Within r2SCAN+U, NH4MoO3(IO3) (space group #33) is found to have a mean Bader basin volume (N) of 16.5 Å³, a mean Bader basin volume (H) of 2.7 Å³, a mean Bader basin volume (Mo) of 9.0 Å³, a mean Bader basin volume (I) of 15.5 Å³ and a mean Bader basin volume (O) of 15.6 Å³.